Simulation summary

HgAuKS$_{2}$ (P$\bar{1}$), Mg substitutional on Au, 1 out of 6
functional: HSE06
theoretical widest gap near the Fermi level: 2.193 eV
theoretical gap between filled and empty levels: 0.000 eV